Simulation summary

r²SCAN, with the LDA for the positron run on orthorhombic Ir₃Zn₅ (No. 65), vacancy: Ir1 (remark: may be too large) finished: share of the positron within 2 Å of the missing Ir1 = 91 %